Task: estimate the RPA@r2SCAN result for CuRbC₂ (#123).
Answer: energy of formation 0.20 eV per atom

Task: estimate the GGA-PBEsol result for Co₂Cr₂SiGe (#164) (4 + 4 superlattice).
Answer: net moment 0.67 μB per atom

Task: estimate the r²SCAN result for Pb₂Ca₂AsP (#99).
Answer: bulk modulus 43 GPa

Q: What does r²SCAN give for MgCaSrBa (#6) (2 + 2 superlattice)?
A: The bulk modulus is 15 GPa.

Q: What does r²SCAN give for RhTi₂ (#12)?
A: The energy of formation is -0.55 eV per atom.

Q: What does r²SCAN give for GaTiZrC (#6) (2 + 2 superlattice)?
A: The mean distance from Zr to its 3 nearest neighbours is 2.277 Å and the mean distance from Ti to its 3 nearest neighbours is 2.135 Å.

Task: estimate the GGA-PBEsol result for RhTa (#123).
Answer: volume 15.4 Å³ per atom

Task: estimate the PET-OMat-S (machine-learned potential) result for Al₂ZnAg₂Cu₂Mn (#123) (2 + 2 superlattice).
Answer: energy of formation -0.08 eV per atom